Calculated properties

formula	system	functional	remark	isotropic hyperfine parameter a(⁶⁹Ga) [MHz]	axial hyperfine coupling constant b of ⁶⁹Ga (with A∥ = a + 2b) [MHz]
hexagonal gallium nitride	sulfur on the nitrogen site neighboring lithium on the gallium site, charge +1, spin 1, about Cs symmetry, nucleus: Ga with 4 N at 1.93 to 1.94 Å, 1.94 Å from the atom with the most spin, mean of 4 alike	DD-PBE0 on HSE06 geometries	the isotropic part lacks core polarization	-49.1	0.67
beta-gallium(III) oxide	oxygen divacancy, charge +1, spin 1/2, on the O site with 3 Ga at a mean 1.91 Å and the O site with 3 Ga at a mean 1.87 Å, about C1 symmetry, nucleus: Ga with 5 O at 1.90 to 2.03 Å, 3.57 Å from the atom with the most spin	DD-PBE0 on HSE06 geometries	this charge is never the stable one; the isotropic part lacks core polarization	178	11.4
ZB gallium arsenide	silicon on the gallium site neighboring oxygen on the arsenic site, charge +1, spin 1/2, about C1 symmetry, nucleus: Ga with 3 As at 2.40 to 2.42 Å, 4.14 Å from the atom with the most spin	DD-PBE0 on HSE06 geometries	this charge is never the stable one; the isotropic part lacks core polarization	50.3	18.3
zinc-blende gallium phosphide	lithium on the gallium site, charge -1, spin 1/2, about C3v symmetry, nucleus: Ga with 4 P at 2.36 to 2.37 Å, 4.39 Å from the atom with the most spin, mean of 3 alike	PBEsol on HSE06 geometries	the isotropic part lacks core polarization	-9.65	-0.33